DFT results

We ran r2SCAN on YbRhIn5 [P4/mmm, no. 123] and found that its electrons per atom (filled shells, In 5s) is 1.0, its band centre from the Fermi level (filled shells, In 5s) is -5.74 eV, its electrons per atom (filled shells, In 5p) is 1.9 and its band centre from the Fermi level (filled shells, In 5p) is -3.21 eV. When ZrTi2Ru [P4/mmm, no. 123] is calculated with r2SCAN, the electrons per atom (filled shells, Zr 4d) is 3.4, the band centre from the Fermi level (filled shells, Zr 4d) is -1.28 eV, the electrons per atom (filled shells, Ti 3d) is 2.8, the band centre from the Fermi level (filled shells, Ti 3d) is -1.74 eV, the electrons per atom (filled shells, Ru 4d) is 7.4 and the band centre from the Fermi level (filled shells, Ru 4d) is -2.86 eV. We ran r²SCAN+rVV10 on CuB2C8N8 [C2/m, no. 12] and found that its electrons per atom (filled shells, N 2p) is 3.6 and its band centre from the valence band top (filled shells, N 2p) is -3.21 eV. When C32H32N6O2 [P-1, no. 2] is calculated with r²SCAN+rVV10, the electrons per atom (filled shells, N 2p) is 3.5 and the band centre from the valence band top (filled shells, N 2p) is -4.50 eV.